{"compound": "O vacancy with added H near the interface of monoclinic HfO2(001) on amorphous SiO2", "system": "located in the monoclinic-phase HfO2, 2.5 Å off interface #1", "method": "HISS", "remark": "one site in one model; a metastable level in HSE06; the passivant doesn't stay bonded at the defect; its depth differs with its charge; the same calculation in HSE06 missed its lab check", "+3/+2 transition energy with respect to the valence-band top of monoclinic HfO2 [eV]": 3.84}